Compound  Space group  System  Theory  Remark  Result
Ca4MgS5  Immm  -  MS-PBEl  -  mean atomic volume 23 Å^3/atom
CaIn2Te4  I4/m  -  mBEEF  -  directionally averaged hole effective mass (harmonic mean) 0.614 mₑ
Pb3Ge7  R3m  using the Sn3Ge7 cell parameters  r²SCAN  -  average distance from each atom to its closest neighbor 2.528 angstrom; mean distance between the lead site and the 4 closest atoms 2.743 angstrom
tetragonal zircon BiVO4  -  +4.5% [001] uniaxial strain  r²SCAN  -  wavenumber of the lowest-lying optical phonon at the Brillouin zone centre (negative if imaginary) 26.39 cm-1
Pb2HgS2Se  P1  -  LDA  -  mean atomic volume 25 Å^3/atom
CoC2N2S2  C2/m  at a pressure of 2 GPa  rVV10  doubtful  wavenumber of the lowest-lying optical phonon at the Brillouin zone centre (negative if imaginary) 88.65 cm-1
Fe5Ir  C2/m  -  PBEsol+SOC  -  density of states N(E) averaged over approximately EF ± 0.2 eV 0.771 states/eV per atom; largest single-site spin moment (m_max) 2.572 μ_B; largest orbital moment magnitude on any atom 0.093 μ_B
ScGa2AlN4  P-4m2  -3% biaxial strain in the (110) plane  MN15-L  -  computed lowest direct bandgap 3.061 eV